Calculated properties

- Al(CH$_{3}$)Cl$_{2}$ on Al-terminated γ-TiAl(110): optB88-vdW//rev-vdW-DF2 (remark: the same calculation in rev-vdW-DF2 missed its lab check) E$_{ads}$ (negative if bound) -1.73 eV, formation energy taking Al(s), CH$_{4}$(g), HCl(g) and H$_{2}$(g) as the reference states -3.51 eV
- HNEtMe adsorbed on bare NiAl(110), not dissociated, surface concentration 1.08E14 cm-2: vdW-DF2 (remark: the same calculation in r2SCAN+rVV10 missed its lab check) adsorption energy E$_{ads}$ (negative = exothermic) -0.82 eV
- CHF$_{3}$/hydroxylated bixbyite Y$_{2}$O$_{3}$(111), bridging OH density 3.1 nm⁻², not dissociated, surface concentration 0.52E14 cm-2: r²SCAN+rVV10 (remark: not checked against measurements) adsorption energy E$_{ads}$ (negative = exothermic) -0.59 eV
- adsorbed HF on β-Si$_{3}$N$_{4}$(0001) with surface Si–H and NH densities of 6.0 and 6.0 nm⁻², not dissociated, surface concentration 0.67E14 cm-2: HSE06-D3//r²SCAN+rVV10 (remark: not checked against measurements) adsorption energy E$_{ads}$ (negative = exothermic) -0.43 eV
- adsorbed HCN on the Mo–Si-terminated t-MoSi$_{2}$(110) surface (t = tetragonal): RPBE//rev-vdW-DF2 (remark: the same calculation in rev-vdW-DF2 missed its lab check) E$_{ads}$ (negative if bound) -1.48 eV, ΔE$_{f}$ (vs. CH$_{4}$(g), NH$_{3}$(g), H$_{2}$(g)) 1.72 eV
- GaCl3 adsorbed on bare Ir(111), coverage 0.98 per nm², intact: r²SCAN+rVV10 (remark: this method missed its lab check; counts from the monomer, though the vapour can be largely dimers; at best metastable, as a reacted form is lower in r2SCAN+rVV10) adsorption energy E$_{ads}$ (negative = exothermic) -2.53 eV
- SiHMe3 adsorbed on dried amorphous SiO2, with strained, exposed Si and 1.4 free OH per nm², not dissociated, surface concentration 0.69E14 cm-2: rev-vdW-DF2//r²SCAN+rVV10 (remark: the same calculation in r2SCAN+rVV10 missed its lab check; one small patch, and a learned potential made the glass; the surface is metastable, as it has a lower form; at best metastable, as a reacted form is lower in r2SCAN+rVV10) adsorption energy E$_{ads}$ (negative = exothermic) -0.55 eV
- NO on Si-terminated tetragonal WSi$_{2}$(112): RPBE//rev-vdW-DF2 (remark: the same calculation in rev-vdW-DF2 missed its lab check; the surface itself rearranges) E$_{ads}$ (negative if bound) -1.87 eV, ΔE$_{f}$ (vs. NH$_{3}$(g), H$_{2}$O(g), H$_{2}$(g)) 2.23 eV
- CO/C54-TiSi$_{2}$(001), clean surface, not dissociated, surface concentration 0.64E14 cm-2: r²SCAN+rVV10 (remark: not checked against measurements; the thin slab distorts; the surface is metastable, as it has a lower form) adsorption energy E$_{ads}$ (negative = exothermic) -2.01 eV
- SiH3(NMe2) adsorbed on fluorinated anatase TiO2(101), with 5.2 terminal F and 5.2 bridging F per nm², not dissociated, surface concentration 0.86E14 cm-2: RPBE-D3//r²SCAN+rVV10 (remark: not checked against measurements; the gap nearly closes, so it's sensitive to the cell and method) adsorption energy E$_{ads}$ (negative = exothermic) -0.65 eV
- N$_{2}$H$_{4}$ on clean RuAl(110), not dissociated, surface concentration 1.00E14 cm-2: rev-vdW-DF2 (remark: the same calculation in r2SCAN+rVV10 missed its lab check) adsorption energy E$_{ads}$ (negative = exothermic) -1.48 eV
- aniline adsorbed on TiN(111), with a full layer of O in the places of the next N, not dissociated, surface concentration 1.08E14 cm-2: vdW-DF2 (remark: not checked against measurements; an idealized termination; a bond of the surface opens) adsorption energy E$_{ads}$ (negative = exothermic) -1.12 eV